{"compound": "Ge(100)-(2×1), with one OH and one H on each dimer, and every OH on the same side of the row", "system": "surface O atom (bonded to H and Ge, and to Ga of the adsorbate; 0.1 Å below the adsorbate-free surface's top heavy atom) beside the adsorbed product of the step O-H* + GaMe3 → O-GaMe2* + CH4, coverage 0.78 per nm²", "method": "PBEsol ΔSCF on r2SCAN+rVV10 geometries", "remark": "its lab check passed, but had no case like this; the product may have lower forms", "core-level O 1s binding energy (from the vacuum level of the adsorbate-free surface, calibrated to one measured line) [eV]": 536.86}
{"compound": "one excess H2O in molecular or dissociated (2 OH) form in a-InGaZnO (In/Ga/Zn = 1/1/2)", "system": "at a site beside a void where it rests at charge 0 as two hydroxyls, with O bonded to Zn at 2.06 Å, Zn at 2.08 Å, In at 2.18 Å, and O bonded to Ga at 1.90 Å, Zn at 2.07 Å, Fermi level at the conduction band minimum, against water vapour", "method": "r²SCAN", "remark": "a learned potential made the glass; not checked against measurements, and a related check on crystals missed; without dispersion; one site in one model", "formation energy (charge 0) [eV]": -1.75}
{"compound": "amorphous GeS2", "system": "one NH3 molecule, at one cell's lowest site, centred 2.14 Å from the nearest atom of the undisturbed glass, closest contact N to Ge 1.99 Å, at rest", "method": "r2SCAN+rVV10", "remark": "a learned potential made the glass; bonds of the glass change", "harmonic wavenumber of the guest with the glass held still (highest mode) [cm-1]": 3460, "harmonic wavenumber of the guest with the glass held still (2nd highest mode) [cm-1]": 3250, "harmonic wavenumber of the guest with the glass held still (3rd highest mode) [cm-1]": 3170, "harmonic wavenumber of the guest with the glass held still (4th highest mode) [cm-1]": 1590, "harmonic wavenumber of the guest with the glass held still (5th highest mode) [cm-1]": 1560, "harmonic wavenumber of the guest with the glass held still (6th highest mode) [cm-1]": 1310}
{"compound": "fluorinated (-111) facet of m-HfO2 carrying 18.3 F per square nanometre", "system": "reaction Hf* + 4 F* + 4 Htfac(g) → Hf vacancy + Hf(tfac)4(g) + 4 HF(g) (tfac = trifluoroacetylacetonate) at a top Hf atom (originally bonded to 6 F; already out on the surface, 6.3 Å from its lattice site), in a rebuilt form of the surface, 1.31 nm² cell", "method": "RPBE//r2SCAN+rVV10", "remark": "r2SCAN+rVV10 missed its lab check on which materials etch; the surface has many rebuilt forms, and lower ones may exist; the surface is metastable, as it has a lower form", "overall reaction energy per atom removed [eV]": 2.58}
{"compound": "MgF2 (bulk)", "space_group": "P42/mnm", "system": "etch reaction MgF2(s) + CH3COOH(g) → MgF(CH3COO)(g) + HF(g)", "method": "r2SCAN+rVV10", "overall reaction energy per atom removed [eV]": 3.89}
{"compound": "transition state of the gas-phase reaction MoH2Cp2 + cyclo[CH2SiH2CH2SiH2] → MoH(CH2SiH2CH2SiH3)Cp2", "system": "singlet path; second reactant: a molecular model of a carbosilane ring of two Si; surface modeled: a low-k organosilicate", "method": "ωB97X-D3(BJ)", "Si-H distance (forming bond) [Å]": 1.51, "Si-H Mayer bond order (forming bond)": 0.68}
{"compound": "a-In-Ga-O (cation ratio In:Ga = 1:5)", "system": "O atom (bonded to 2 In and 2 Ga; 3.50 Å from the defect) at an O vacancy (charge +2; the missing O was bonded to 1 In and 2 Ga; nearest metals Ga at 1.9 Å, In at 2.2 Å, Ga at 2.3 Å, Ga at 3.2 Å and Ga at 3.3 Å)", "method": "r²SCAN", "remark": "not checked against measurements; a learned potential made the glass; without the cell's charged background, about 0.2 eV higher per unit of positive charge; with the core hole its sign may differ", "initial-state O 1s binding-energy shift (relative to its element's mean in the defect-free film) [eV]": 0.58, "initial-state O 1s binding-energy shift (relative to the same atom without the defect) [eV]": 0.02}
{"compound": "the aqueous equilibrium [Pd(CH3N5)(OH)(H2O)2]⁺ + CH2N5⁻ ⇌ [Pd(CH2N5)(CH3N5)(OH)(H2O)] + H2O", "system": "ligand, in any protonation state: 5-aminotetrazolate", "method": "r2SCAN-D4/SMD//B3LYP-D4 with 12 explicit outer waters", "remark": "the same calculation in ωB97M-V/SMD missed its lab check; the method's mean absolute error on like measurements is 2.9 log units", "log10 of the binding constant at 25 °C": 9.4}
{"compound": "amorphous oxide with a metal composition of In:Ga:Zn = 2:1:2", "system": "In atom (neighbours O at 2.03, 2.12, 2.27, 2.34 and 2.53 Å; H at 1.80 Å; nearest metal Ga at 3.08 Å; 1.8 Å from the defect) at an O vacancy with one H 3.5 Å away (charge -1; as H on metal; the missing O was bonded to 2 In and 1 Zn; the metals nearest to the vacant site are In at 1.6 Å, Zn at 1.7 Å, Zn at 1.8 Å, In at 3.6 Å and Zn at 4.0 Å)", "method": "HSE06 ΔSCF on r2SCAN geometries", "remark": "not checked against measurements; a learned potential made the glass; metals trap two of the electrons, and in HSE06 such forms are almost never as stable as charge +1; without the cell's charged background, about 0.2 eV higher per unit of positive charge", "core-level In 3d binding-energy shift (relative to its element's mean in the defect-free film) [eV]": 0.13}
{"compound": "titanium tantalum nitride TiTaN2", "space_group": "I41/amd", "system": "H at a vacancy trap on the Ti sublattice, H next to 1 N, host N displaced off the lattice sites", "method": "RPBE on rescaled r2SCAN geometries", "remark": "not checked against measurements; the real crystal is probably full of vacancies, unlike this ideal one", "binding energy of interstitial H to the vacancy (positive if they attract, without zero-point energy) [eV]": 1.15, "binding energy of interstitial H to the vacancy (positive if they attract, with zero-point energy from r2SCAN) [eV]": 1.10}
{"compound": "the reaction Ru(CO)4* → Ru(CO)3* + CO* on Ru/Si-terminated CsCl-type RuSi(110) precovered with 4.1 CO per nm²", "system": "0.97 nm² cell", "method": "harmonic transition-state theory on r2SCAN+rVV10//rev-vdW-DF2", "remark": "the same calculation in rev-vdW-DF2 missed its lab check on clean surfaces' barriers; the barrier may be too high, as the path starts above the reactants' lowest state; the saddle has no imaginary mode on a rigid slab; may be too fast, as any rise to the separated fragments isn't counted", "log10 of the reaction probability per collision from the gas (300 °C, if the layer doesn't block it)": 0.0}
{"compound": "cleavage of the Si–O bond by aqueous F⁻ in the SiF3-OSiH3 cluster model of SiO2", "system": "1 further explicit water, etchant at 1 mol/L, an alternative to the lowest path found, associative path", "method": "ωB97M-V/C-PCM//B3LYP-D4", "remark": "this method missed its lab check; rough, as a constrained structure stands in for a saddle; with so few waters the barrier may be far off", "Gibbs energy barrier at 25 °C (largest rise from the reactants or any minimum reached first) [kJ/mol]": 85.7}
{"compound": "HfS2 (P-3m1) with Br on 1.04% of the S sites (3.1×10²⁰ cm⁻³)", "system": "bulk layered crystal, periodic array of neutral dopants, at the undoped r2SCAN+rVV10 lattice, no spin-orbit coupling", "method": "r2SCAN on r2SCAN+rVV10 geometries", "remark": "the same calculation in HSE06 missed its lab check", "calculated change in the band gap on doping (between the host-like band edges) [eV]": -0.002}
{"compound": "reaction Ni(CH2CHCH2)(Cp)* → Ni(Cp)* + CH2CHCH2* on Ni/Si-terminated NiSi(111) precovered with 1.9 (Cp) per nm²", "system": "1.54 nm² cell", "method": "rev-vdW-DF2", "remark": "DFT didn't follow the whole path", "Ni-C distance in the transition state (breaking bond) [Å]": 2.13, "magnitude of the transition state's imaginary frequency (rigid slab) [cm-1]": 33, "net Bader charge on the adsorbate in the transition state [e]": -1.04, "zero-point correction to the forward barrier [eV]": -0.06}
{"compound": "Ir(cyclo[C(CH2CH2)CHCHCHCH])(1,3-chd) on the Ir(100) surface", "system": "chd: 1,3-cyclohexadiene", "method": "optB88-vdW//rev-vdW-DF2", "remark": "the same calculation in rev-vdW-DF2 missed its lab check; an adsorbate's ring lies on the surface, and has nearly left its metal; some starts fell apart, so it may be short-lived", "formation energy (against Ir(s), CH4(g) and H2(g)) [eV]": 9.19}
{"compound": "rhombohedral BaTiO3", "space_group": "R3m", "system": "Mn on Ti's site, with the pure elements as reservoirs", "method": "r2SCAN with HSE06 band edges", "remark": "not checked against measurements", "formation energy with Fermi level in mid gap [eV]": 4.43, "most stable charge with Fermi level in mid gap [e]": 0.00}